Calculated properties

formula & symmetry & theory & remark & result \\
\hline
In2 N7 Sc2 Y3 & R$\bar{3}$m, rhombohedral & PBEsol & - & hole mass (harmonic mean over directions) 0.414 m_e; shear modulus (Hill average) 108.0 GPa; Young's modulus (Hill average) 270.5 GPa; elastic constant C11 348.9 GPa; elastic constant C12 108.7 GPa \\
Al3 Ga1 O8 Ti1 & Cm, monoclinic & PBEsol & doubtful & hole mass (harmonic mean over directions) 3.648 m_e \\
B1 Cu2 Se4 Tl1 & I$\bar{4}$, tetragonal & TASK & - & hole mass (harmonic mean over directions) 0.180 m_e \\
Cd1 Hg1 Te4 Zn2 & P$\bar{4}$2m, tetragonal & r2SCAN & - & hole mass (harmonic mean over directions) 0.162 m_e; highest zone-centre vibration of the computed cell 167.4 cm⁻¹ \\
Hg1 Mg2 Se6 Zn3 & P3m1, trigonal & r2SCAN-L & - & hole mass (harmonic mean over directions) 0.360 m_e \\
Ca1 Pb4 S3 Se2 & C2/m, monoclinic & PBEsol & doubtful: two programs disagree under PBEsol & hole mass (harmonic mean over directions) 0.315 m_e \\
Cd5 S3 Te2 & I$\bar{4}$m2, tetragonal & r2SCAN & - & hole mass (harmonic mean over directions) 0.298 m_e \\
Cu1 Rb1 Te1 & P$\bar{6}$m2, hexagonal & TASK & - & hole mass (harmonic mean over directions) 0.293 m_e \\
As1 B5 N2 P2 & R3m, rhombohedral & r2SCAN+SOC & - & hole mass (harmonic mean over directions) 0.316 m_e \\
B1 Cd1 Cl2 O3 Rb1 Zn1 & R3, rhombohedral & r2SCAN & - & hole mass (harmonic mean over directions) 2.418 m_e; highest zone-centre vibration of the computed cell 1253 cm⁻¹; energy of mixing from RbZn2BO3Cl2 and RbCd2BO3Cl2 in the R32 structure -1.919 meV/atom \\
Al2 Li1 Nb1 O6 & R3, rhombohedral & r2SCAN+D3(BJ)-ATM & - & hole mass (harmonic mean over directions) 2.298 m_e \\
Cl1 Cs2 Li1 O1 & P4/mmm, tetragonal & LDA & doubtful & hole mass (harmonic mean over directions) 1.114 m_e \\
Cl6 Pb1 Rb2 & P$\bar{3}$m1, trigonal & optB86b-vdW & doubtful & hole mass (harmonic mean over directions) 1.526 m_e \\
Cl3 I1 Tl4 & Cm, monoclinic & r2SCAN+rVV10 & doubtful & hole mass (harmonic mean over directions) 0.508 m_e \\
Ca2 O8 Pb3 & C2/m, monoclinic & PBEsol & doubtful & hole mass (harmonic mean over directions) 5.037 m_e \\
Si7C5 & P31m & r2SCAN & - & hole mass (harmonic mean over directions) 0.556 m_e; shear modulus (Hill average) 157.8 GPa; Young's modulus (Hill average) 370.2 GPa; highest zone-centre vibration of the computed cell 809.7 cm⁻¹; energy of mixing from Si and C in the P63/mmc structure -99.30 meV/atom; Poisson's ratio (Hill average) 0.173 \\
Ir1 Rb1 S2 & R$\bar{3}$m, rhombohedral & r2SCAN & - & hole mass (harmonic mean over directions) 0.860 m_e \\
Bi2 Ca2 Cs1 Rb1 & P4mm, tetragonal & TPSS & doubtful & hole mass (harmonic mean over directions) 2.275 m_e \\
Cl2 Hg1 O2 Sr2 & C2/m, monoclinic & LAK & doubtful & hole mass (harmonic mean over directions) 3.258 m_e \\
Bi1 S2 Sb3 Te4 & Pm, monoclinic & HSE06+D3(BJ) & doubtful: the gap is so narrow that the bands may be inverted & hole mass (harmonic mean over directions) 0.058 m_e \\
As2 Na3 Rb3 & R$\bar{3}$m, rhombohedral & r2SCAN & doubtful & hole mass (harmonic mean over directions) 1.851 m_e \\
Al1 Ga1 In1 Sb3 & Cc, monoclinic & r2SCAN & - & hole mass (harmonic mean over directions) 0.105 m_e \\
I2 K2 Li1 O1 Rb1 & I4mm, tetragonal & rSCAN & doubtful & hole mass (harmonic mean over directions) 1.796 m_e \\
Au1 Ba1 O4 & P$\bar{1}$, triclinic & TASK & doubtful & hole mass (harmonic mean over directions) 2.527 m_e \\
As1 Cd2 Ge1 P3 Si1 & P1, triclinic & PBEsol & - & hole mass (harmonic mean over directions) 0.188 m_e; shear modulus (Hill average) 36.33 GPa; Young's modulus (Hill average) 93.66 GPa; highest zone-centre vibration of the computed cell 456.5 cm⁻¹; energy of mixing from Cd2GeSiP4 and Cd2GeSiAs4 in the I-4 structure 2.958 meV/atom; Poisson's ratio (Hill average) 0.289 \\
Cd1 Li1 Rb1 Se2 & I$\bar{4}$m2, tetragonal & M11-L & - & hole mass (harmonic mean over directions) 0.926 m_e \\
Cl6 Cs2 Pb1 Sr1 & Fm$\bar{3}$m, cubic & LDA & - & hole mass (harmonic mean over directions) 0.693 m_e \\
Na2CdSnTe4 & I-4 & PBEsol & - & hole mass (harmonic mean over directions) 0.381 m_e; shear modulus (Hill average) 4.38 GPa; Young's modulus (Hill average) 12.18 GPa; elastic constant C11 33.84 GPa; elastic constant C12 20.13 GPa \\
Br3 Cl1 Ge1 Na2 & Amm2, orthorhombic & PBEsol & - & hole mass (harmonic mean over directions) 1.531 m_e; highest zone-centre vibration of the computed cell 202.2 cm⁻¹ \\
F1 Li2 O2 Sc1 & P$\bar{3}$m1, trigonal & TASK & doubtful & hole mass (harmonic mean over directions) 1.194 m_e \\
Al1 P1 S3 Se1 & P1, triclinic & PBEsol & - & hole mass (harmonic mean over directions) 0.828 m_e; shear modulus (Hill average) 15.38 GPa; Young's modulus (Hill average) 37.81 GPa; Poisson's ratio (Hill average) 0.230; longitudinal speed of sound in a polycrystal 3.943 km/s \\
Cs1 In1 O2 & R$\bar{3}$m, rhombohedral & mTASK & doubtful & hole mass (harmonic mean over directions) 1.162 m_e \\